When ordered In0.5GaAl0.5O3 [R3, no. 146] is calculated with PBE, the lowest q = 0 optical phonon frequency ν_opt (minus sign if imaginary) is 142.5 cm-1, the mean high-frequency relative permittivity is 4.309, the n_∞ (orientational average) is 2.076 and the birefringence (n_e − n_o) is -0.053. We ran PET-OMAD-S (machine-learned potential) on Pt8In2P [P4/mmm, no. 123] and found that its lowest q = 0 optical phonon frequency ν_opt (minus sign if imaginary) is 43.96 cm-1.